DFT results

TiNbMnFe (F-43m)
functional: DFT-r2SCAN
L* (CIELAB colour): 83
CIE 1976 a* coordinate: -3
CIE 1976 b* coordinate: -1
colour coordinate C* (CIELAB): 3

IrPt3Sb8 (R-3)
functional: DFT-r2SCAN
L* (CIELAB colour): 79
CIE 1976 a* coordinate: -2
CIE 1976 b* coordinate: -2
colour coordinate C* (CIELAB): 2

MgAg8Sn2 (C2/m)
functional: DFT-r2SCAN
L* (CIELAB colour): 90
CIE 1976 a* coordinate: -1
CIE 1976 b* coordinate: 1
colour coordinate C* (CIELAB): 1

Ag4ZnAl7 (P-3m1)
functional: DFT-r2SCAN
L* (CIELAB colour): 90
CIE 1976 a* coordinate: 2
CIE 1976 b* coordinate: 2
colour coordinate C* (CIELAB): 3

Ba2IrCuN (P4/mmm)
functional: r2SCAN+rVV10
L* (CIELAB colour): 74
CIE 1976 a* coordinate: -1
CIE 1976 b* coordinate: 1
colour coordinate C* (CIELAB): 2

Y2Pt4AgGa3 (P-4m2)
functional: DFT-r2SCAN
L* (CIELAB colour): 77
CIE 1976 a* coordinate: 3
CIE 1976 b* coordinate: 13
colour coordinate C* (CIELAB): 13

NbIr6Al5 (Immm)
functional: DFT-r2SCAN
L* (CIELAB colour): 76
CIE 1976 a* coordinate: 0.00
CIE 1976 b* coordinate: -1
colour coordinate C* (CIELAB): 1

Ge5Se4S (C2/m)
functional: DFT-r2SCAN
L* (CIELAB colour): 88
CIE 1976 a* coordinate: -6
CIE 1976 b* coordinate: 0.00
colour coordinate C* (CIELAB): 6